Calculated properties

crystal	space group	case	theory	remark	calculated bandgap [eV]
CaPtGa₆	P4/mmm, no. 123	-	HSE	-	0.0
YTi₂N₃	I4/mmm, no. 139	at 4.5 gigapascals	GGA-PBEsol	-	0.0
ordered Ga₀.₅Al₀.₂₅In₀.₂₅As₀.₇₅Sb₀.₂₅	Cm, no. 8	biaxially strained by +2% in the (100) plane, cell otherwise fixed	HSE	-	0.7
Au₃PS₄	Pmn2₁, no. 31	-	GGA-PBEsol	doubtful: it relaxed to a cell whose proportions differ from the given one's by over 8%	1.0
Ti₄N₃	Cmmm, no. 65	-0.75% axial strain in the [010] direction	HSE	-	0.0
ordered In₀.₅Al₀.₅O	Pna2₁, no. 33	-	r²SCAN	-	1.8
Mg₂CdHg₄S₇	R3m, no. 160	biaxially strained by +1.5% in the (0001) plane, cell otherwise fixed	optB86b-vdW	doubtful: the gap is so narrow that the bands may be crossed or inverted	0.1
BaSr₂Cu	P4mm, no. 99	-	HSE	-	0.0
Ca₃La₂	R3̄m, no. 166	-	GGA-PBEsol	-	0.0
zinc-blende GeC	F-43m	-	r²SCAN	-	1.9
La₃Y₃Bi₃Te₂Se	Cm, no. 8	-	HSE	-	0.0
Pb₂TeBr₂	R3̄m, no. 166	-	DD-RSH-CAM	-	2.5